Crystal & Case & Functional & Remark & Result \\
\hline
slab model of the tetragonal ZrO₂ (101) surface (P42/nmc, free-standing, 6 cation layers) & indexed to 3.6 Å × 3.6 Å × 5.2 Å, uncovered surfaces, 1 Hf for Zr per 45 Å² of cell area, dopants in the subsurface cation layer & r²SCAN on r²SCAN+rVV10 geometries & not checked against measurements & solution energy (taking up monoclinic HfO2 and giving off monoclinic ZrO2) 0.061 eV per Hf; change on doping in the vacuum-level step (face near the dopants minus far face) 0.01 eV \\
6-cation-layer rutile (P42/mnm) TiO₂(110) slab in vacuum & 2×1, bare, 1 Hf for Ti per cell (38 Å²), dopants in the cation layer just beneath the outermost one & PBEsol on r²SCAN+rVV10 geometries & not checked against measurements & solution energy (taking up monoclinic HfO2 and giving off rutile TiO2) 0.519 eV per Hf; change on doping in the vacuum-level step (face near the dopants minus far face) 0.27 eV \\